Computed values

Formula	Space group	System	Theory	Remark	Result
pair of neutral Ni and Bi atoms in vacuum	-	lowest electronic state found, classical scattering by the repulsive part of the potential, Bi striking Ni at rest, by laboratory energy	scalar-relativistic r2SCAN	not checked against measurements	nuclear stopping power per unit atomic number density at 456 eV 734 eV Å²; nuclear stopping power per unit atomic number density at 1368 eV 1430 eV Å²; nuclear stopping power per unit atomic number density at 4561 eV 2680 eV Å²; nuclear stopping power per unit atomic number density at 13682 eV 4460 eV Å²
NbP	I4_1md, tetragonal	freestanding 0.61-nm-diameter nanowire oriented along the [100] direction, 6 atoms per repeat, as Nb3P3, 300 K, current along the wire	RPBE on rescaled r2SCAN geometries	not checked against measurements	ballistic conductance 4.98 G₀; specific ballistic conductance G_b/A 1.32 ×10¹⁵ S/m²; specific ballistic conductance (G/A) divided by its bulk value 21.4; relative conductivity σ/σ_bulk (constant-τ approximation, same τ for both) 24.5
clean Si(001)-2×1, with one Ga atom just under the site	-	reaction SiH2Cl2(g) → SiHCl2* + H* (dissociative adsorption) at the two atoms of one dimer (bare Si and bare Si), 2.36 nm² cell	r2SCAN+rVV10	-	TS distance between the two Si atoms that become bonded 2.82 angstrom; transition-state interatomic distance of the H–Si bond made in the reaction 1.67 angstrom; transition-state interatomic distance of the Si–H bond broken in the reaction 1.61 angstrom; lower bound on the TS imaginary frequency 75 cm⁻¹
Cl atom transfer from adsorbed SiBrCl3 to the Si-terminated Mo3Si(110) surface, leaving SiBrCl2*	-	-	optB88-vdW//rev-vdW-DF2	not checked against measurements; an adsorbed state has a lower form, perhaps behind a barrier	ΔE of reaction with adsorbates at infinite separation -1.26 eV